Formula; Symmetry; Case; Functional; Remark; Misfit volume per C solute atom with respect to the pure host [Å^3]
gallium arsenide (GaAs); F-43m; ordered C-for-Ga substitution (1 per 8 Ga sites), neutral Ga7CAs8 supercell, space group F-43m; r2SCAN; good to about 1 Å³; -18.6